ceria (CeO2) (space group Fm-3m), palladium in an interstitial position (Pd_{i}) | r²SCAN (remark: the spin is unsure; a lower state may be missing) | local moment on the Pd atom (charge +3, in its PAW sphere): 0.46 μB | local moment on the Pd atom (charge +1, in its PAW sphere): 0.62 μB | local moment on the Pd atom (charge -1, in its PAW sphere): -0.04 μB
ScAl7N8 (space group Cm), Pd on Al's site, an ordered alloy, on the 2a site with 4 N neighbours at a mean 1.91 Å | r²SCAN (remark: the spin is unsure) | local moment on the Pd atom (charge -2, in its PAW sphere): 0.60 μB
WO3 (space group P21/c), interstitial Pd | r²SCAN (remark: the spin is unsure; a lower state may be missing) | local moment on the Pd atom (charge +1, in its PAW sphere): 0.76 μB